DFT results

compound  symmetry  system  method  CBM depth below vacuum [eV]
(010)-oriented K2GeAs2 surface  Ibam  K-terminated, with As beneath, from the bulk band edges  r²SCAN+rVV10  1.91
(10-10)-oriented Al7S10 surface  R32  terminated by S (out of Al3S), with half a plane of S, Al (out of AlS), AlS2, S, S (out of AlS), half a plane of S, 3 Al (out of Al3S) and S beneath, from the bulk band edges  HSE  3.42